Computed values

Al₂InN₃ (P-3m1) | PET-MAD-S 1.6 (machine-learned potential) | volume 9.7 Å³ per atom